Simulation summary

r2SCAN shifted to the HSE06 gap predicts that Rb2LiCuH4 (Fddd) has an index of refraction along a at a wavelength of 589 nm of 1.95, an index of refraction for b-polarized light (589 nm) of 1.86 and an index of refraction along c at a wavelength of 589 nm of 1.84.
r²SCAN predicts that K2Na2ThO4 (C2/m) has a minimum Th–O interatomic distance of 2.28 angstrom, a minimum Na–O interatomic distance of 2.31 angstrom and a minimum K–O interatomic distance of 2.71 angstrom.